Calculated properties

Crystal	Space group	Theory	Result
RaCr(AsO$_{4}$)$_{2}$	C2/m, no. 12	r²SCAN+U	nearest-neighbour As–O distance 1.66 Å; nearest-neighbour Cr–O distance 1.84 Å; nearest-neighbour Ra–O distance 2.82 Å
Ba$_{3}$Pd$_{4}$Al$_{2}$	C2/m, no. 12	DFT (r2SCAN)	imaginary part of the interband dielectric function at 3 eV 7.5; imaginary part of the interband dielectric function at 5 eV 4.4
NiPt$_{2}$Zn	Cmmm, no. 65	DFT (r2SCAN)	imaginary part of the interband dielectric function at 0.5 eV 58; imaginary part of the interband dielectric function at 0.75 eV 47; imaginary part of the interband dielectric function at 1 eV 38; imaginary part of the interband dielectric function at 1.25 eV 30; imaginary part of the interband dielectric function at 1.5 eV 26; imaginary part of the interband dielectric function at 2 eV 20
Ba2PtSb2	C2/m	r²SCAN+rVV10	unscreened Drude plasma frequency ħω_p 2.15 eV; lowest bare plasma energy over all polarisations 0.87 eV; lowest plasmon excitation energy 11.36 eV; solar absorptivity of the opaque material 60 %; daylight transmittance of a 10 nm film 39 %; spectral extent of optical hyperbolicity 0.16 eV
Zn2SiF8	C2/m	r²SCAN shifted to the HSE06 gap	zero-frequency electronic refractive index 1.46; optical permittivity ε$_{opt}$ 2.13; n(589 nm) 1.47; long-wavelength Δn 0.013; birefringence (λ = 589 nm) 0.014; Abbe number 110
Li$_{3}$Pa$_{3}$VSe$_{8}$	R$\bar{3}$m, no. 166	DFT (r2SCAN)	J$_{s}$ 0.22 T; DOS spin polarization at E$_{F}$ 100 %
RbLaMnWO$_{6}$	P2$_{1}$, no. 4	r²SCAN+U	magnetization M 0.00 Bohr magnetons per atom
RhPdSn6	C2/m	DFT (r2SCAN)	average atomic basin volume of rhodium from Bader analysis 20.4 Å^3; average atomic basin volume of palladium from Bader analysis 20.3 Å^3; average atomic basin volume of tin from Bader analysis 25.2 Å^3
Ba$_{6}$AsTe$_{2}$Br$_{3}$	C2/m, no. 12	r²SCAN+rVV10	product of resistivity and electron mean free path along the least favourable axis 37.7 ×10⁻¹⁶ Ω m²
NdSI	R$\bar{3}$m, no. 166	r²SCAN+rVV10	mean net atomic charge of Nd from Bader analysis 1.95 e; mean net atomic charge of S from Bader analysis -1.28 e; mean net atomic charge of I from Bader analysis -0.68 e
Cs$_{2}$Ge$_{3}$Br$_{8}$	C2/m, no. 12	r²SCAN+rVV10	normalized first moment of the occupied Br 4p projected density of states about the VBM -1.98 eV
BaMn(PO$_{4}$)ClF	P2$_{1}$/c, no. 14	hybrid DFT (HSE06)	largest unsigned sphere-projected magnetic moment among manganese sites 3.32 Bohr magnetons
MgI$_{2}$·2H$_{2}$O	C2/m, no. 12	hybrid DFT (HSE06)	calculated energy band gap 4.92 eV
SrPuBr$_{6}$	R$\bar{3}$, no. 148	hybrid DFT (HSE06)	calculated minimum vertical gap between the valence and conduction bands 2.10 eV
Rb$_{5}$Rh$_{2}$O$_{6}$	C2/c, no. 15	DFT (r2SCAN)	nearest-neighbour Rh–O distance 1.87 Å; nearest-neighbour Rb–O distance 2.73 Å
Ba$_{4}$Zn	Pm$\bar{3}$m, no. 221	DFT (r2SCAN)	J$_{s}$ 0.020 T; DOS spin polarization at E$_{F}$ -15 %